Simulation summary

[HISS] oxygen vacancy near the a-Y2O3/a-SiO2 interface, 2.7 Å from interface 1 in a-Y2O3, coordinated by 4 Y (remark: one site in one model; the glass itself may hold the carrier; the same calculation in HSE06 missed its lab check): (0/-1) charge transition level above the a-Y2O3 VBM = 4.99 eV